Simulation summary

compound, system, theory, remark, result
H-terminated Si0.5Ge0.5(001)-(2×1) apart from the reaction site, "reaction SiHCl3(g) → SiHCl2* + Cl* (dissociative adsorption) at the two atoms of one dimer (bare Si and bare Si), periodic surface cell, 2.46 nm²", ωB97M-V//r²SCAN+rVV10, r2SCAN+rVV10 missed its lab check on barriers; one random arrangement of the alloy, activation barrier relative to the adsorbed state 0.26 eV; ETS relative to separated reactants -0.26 eV; reverse activation energy 2.35 eV; max(Ej − Ei) over all states i and later states j of the reaction path 0.26 eV
Ta(C2H5)Br4(ads) → Ta(C2H4)Br4(ads) + H(ads) on Al-terminated Al3Ta(110), -, rev-vdW-DF2, "this method missed its lab check; the barrier may be too low, as DFT didn't follow the whole path", activation energy from the adsorbed reactant 0.54 eV
gas-phase dissociative electron attachment e⁻ + Cu(NHMe) → Cu + NHMe⁻, -, CCSD(T)//ωB97X-D3(BJ), not checked against measurements, minimum energy thermochemically required for the reaction at 0 K 1.88 eV
amorphous SiO2 surface with 4.1 OH groups per nm², "band of the torsion of OH bonded to Si (the lower in wavenumber of 2 such; 2 modes per cell) at the reacting site after the step O-SiHCl2* + H2O → O-SiHCl(OH)* + HCl (earlier: SiHCl3 binds at O-H and loses Cl as HCl), supercell cross-section 1.5 nm²", r²SCAN+rVV10, "not checked against measurements; one small patch, and a learned potential made the glass; the product may have lower forms; less sure, as it couples to atoms that were held", per-cell infrared absorption intensity for light polarized normal to the surface 47 km/mol